Calculated properties

silicon, Zn–N complex ($\mathrm{Zn_{Si}}$–$\mathrm{N_{Si}}$), charge 0, spin 1/2, about Cs symmetry, nucleus: Si with 3 Si at 2.33 to 2.36 Å and 1 Zn at 2.39 Å, 3.87 Å from the atom with the most spin | PBEsol on HSE06 geometries | integrated spin magnetization in the atom's Voronoi volume: 0.010 electrons
monoclinic hafnium oxide (P2$_{1}$/c), Fe at an interstitial site, charge -1, spin 1/2, about C1 symmetry, nucleus: Hf with 7 O at 2.08 to 2.28 Å and 1 Fe at 2.74 Å, 2.74 Å from the atom with the most spin | HSE | integrated spin magnetization in the atom's Voronoi volume: -0.114 electrons | s-orbital spin population in the atom's PAW sphere: -0.001 electrons | spin-up minus spin-down p occupation in the atom's PAW sphere: -0.002 electrons | d-orbital spin population in the atom's PAW sphere: -0.099 electrons